First-principles data

DFT (LDA) run on Ba2Fe2OSe2Cl2 (I4/mmm, No. 139) finished: magnetic moment = 0.89 μB/atom
DFT-HSE06 run on ordered Sn0.625Ge0.375O (I4mm, No. 107), using the Pb5Ge3O8 cell parameters finished: calculated band gap = 1.69 eV
vdW-DF2 run on RbTlHg2Sb2 (P-3m1) finished: formation energy = -0.12 eV/atom
HSE06@PBE run on In3GaTe4, sheet finished: calculated smallest direct gap = 1.986 eV
DFT-PBEsol run on Ta5Cr3 (P4/mmm), on the lattice of Ta5Mo3 finished: density of states within about 0.2 eV of the Fermi level = 1.263 states/eV per atom
r²SCAN+D3(BJ) run on C20H10N2 (P-1, No. 2), under 1.5 GPa pressure finished: electron effective mass = 2.40 m_e
r²SCAN+D3(BJ) run on C7H11NO4 (P21), at 2 GPa finished: hole mass (harmonic mean over directions) = 2.626 m_e
CHGNet 0.3.0 (machine-learned potential) run on A15 V3Au (Pm-3n), +2% uniaxial strain along [110], other dimensions held finished: energy relative to the unstrained cell = 5.617 meV/atom, uniaxial stress, positive in tension = 5.848 GPa
DFT-PBEsol run on Mn4Ir2Co (R-3m, No. 166), using the Ti4Ir2Co cell parameters finished: magnetic moment = 2.06 μB/atom
DFT-PBEsol run on MnFe11Co4Pd2Ni2 (I4mm, No. 107) finished: density = 8.952 g/cm³, mean distance to the nearest neighbour = 2.443 Å, lattice constant a = 3.867 Å, lattice constant c = 30.64 Å, mean distance from the Co site to its 12 nearest neighbours = 2.522 Å
DFT (LDA) run on Pt5SSe4Te5 (P3m1, No. 156) finished: density of states within about 0.4 eV of the Fermi level = 0.376 states/eV per atom
PET-MAD-S 1.6 (machine-learned potential) run on CsMg2Hg2As3 (Pmmm) finished: volume = 27.4 Å³/atom